Simulation summary

PBEsol gives PbMg5TeSSe4 [Cm] (remark: doubtful: the cell and its end members may not have kept one structure) an excess enthalpy over a mechanical mixture of Cm PbMg5S2Se4 and Cm PbMg5Te2Se4 of 17.86 meV/atom.